Computed values

Compound & Space group & Case & Theory & Remark & Formation energy [eV] \\
\hline
Mg1 O8 Ta2 Ti1 & C2 & neutral Ta vacancy (8-fold site), 48-atom supercell, referenced to the pure elements & r²SCAN+D3(BJ) & doubtful: it includes the strain energy of another functional's geometry & 17.59 \\